DFT results

Ag2RuBr6 (Fm-3m), in the unit cell of K2RuBr6 by DFT-LDA => near-Fermi-level density of states (DOS, window half-width ≈ 0.2 eV) 0.554 states/eV per atom, spin polarisation near the Fermi level -67.78 %, largest local magnetic moment (spin contribution) 1.225 μB